First-principles data

trigonal Ga4 S1 Se3 (space group P3m1, trigonal), (0001) plane strained biaxially by -4.5% by rev-vdW-DF2 → electron effective mass 0.38 electron masses
monoclinic Nb1 O4 Y1 (space group P2_1/c, monoclinic), (100) biaxial strain, ε∥ = -1.5%, ε⊥ = 0 by GGA-PBEsol (remark: doubtful) → electron effective mass 0.64 electron masses